DFT results

[r²SCAN+U] MoHf₂O₆ [P1̄], at a temperature of 300 K: frequency below which phonons contribute 50% of κL in 100 nm grains = 113 cm^-1, frequency below which phonons contribute 90% of κL in 100 nm grains = 290 cm^-1
[DFT (r2SCAN)] Ru₂MgBa₃O₉ [P3̄m1], at a temperature of 300 K: frequency below which phonons contribute 50% of κL in 100 nm grains = 82 cm^-1, frequency below which phonons contribute 90% of κL in 100 nm grains = 237 cm^-1
[DFT (r2SCAN)] FeON [I4/mmm], at a temperature of 300 K: frequency below which phonons contribute 50% of κL in 100 nm grains = 140 cm^-1, frequency below which phonons contribute 90% of κL in 100 nm grains = 258 cm^-1
[r²SCAN+U] MnSnO4 [I-4m2], at 600 K: frequency below which phonons contribute 50% of κL in 100 nm grains = 100 cm^-1, frequency below which phonons contribute 90% of κL in 100 nm grains = 274 cm^-1
[r²SCAN+U] Sr4FeRuO8 [Cmmm], at 300 K: frequency below which phonons contribute 50% of κL in 100 nm grains = 81 cm^-1, frequency below which phonons contribute 90% of κL in 100 nm grains = 306 cm^-1
[r²SCAN+rVV10] Gd₂BaS₄ [Pnma], at a temperature of 600 K: frequency below which phonons contribute 50% of κL in 100 nm grains = 50 cm^-1, frequency below which phonons contribute 90% of κL in 100 nm grains = 107 cm^-1
[DFT (r2SCAN)] Sr₅O₁₄P₃ [P6₃/m], at a temperature of 300 K: frequency below which phonons contribute 50% of κL in 100 nm grains = 57 cm^-1, frequency below which phonons contribute 90% of κL in 100 nm grains = 204 cm^-1
[DFT (r2SCAN)] Ni₄Zr₂HfSb₄ [I4̄2m], at a temperature of 600 K: frequency below which phonons contribute 50% of κL in 100 nm grains = 66 cm^-1, frequency below which phonons contribute 90% of κL in 100 nm grains = 154 cm^-1
[DFT (r2SCAN)] pyrite-type MgSe₂, at a temperature of 600 K: frequency below which phonons contribute 50% of κL in 100 nm grains = 69 cm^-1, frequency below which phonons contribute 90% of κL in 100 nm grains = 110 cm^-1
[r²SCAN+rVV10] Sr₂GeSe₂S₂ [Ama2], at a temperature of 600 K: frequency below which phonons contribute 50% of κL in 100 nm grains = 38 cm^-1, frequency below which phonons contribute 90% of κL in 100 nm grains = 114 cm^-1
[DFT (r2SCAN)] alpha-Zn3(PO4)2 [C2/c], at 300 K: frequency below which phonons contribute 50% of κL in 100 nm grains = 53 cm^-1, frequency below which phonons contribute 90% of κL in 100 nm grains = 145 cm^-1
[r²SCAN+rVV10] YRbTe₂ [P6₃/mmc], at a temperature of 600 K: frequency below which phonons contribute 50% of κL in 100 nm grains = 52 cm^-1, frequency below which phonons contribute 90% of κL in 100 nm grains = 108 cm^-1
[r²SCAN+U] MnCa₆O₈ [Fm3̄m], at a temperature of 300 K: frequency below which phonons contribute 50% of κL in 100 nm grains = 115 cm^-1, frequency below which phonons contribute 90% of κL in 100 nm grains = 279 cm^-1
[DFT (r2SCAN)] lithium aluminum selenide (LiAlSe₂) [Pna2₁], at a temperature of 600 K: frequency below which phonons contribute 50% of κL in 100 nm grains = 47 cm^-1, frequency below which phonons contribute 90% of κL in 100 nm grains = 112 cm^-1
[DFT (r2SCAN)] YAgCr2O8 [I-4], at 600 K: frequency below which phonons contribute 50% of κL in 100 nm grains = 66 cm^-1, frequency below which phonons contribute 90% of κL in 100 nm grains = 416 cm^-1
[DFT (r2SCAN)] vuagnatite (CaAlSiO₅H), at a temperature of 300 K: frequency below which phonons contribute 50% of κL in 100 nm grains = 109 cm^-1, frequency below which phonons contribute 90% of κL in 100 nm grains = 275 cm^-1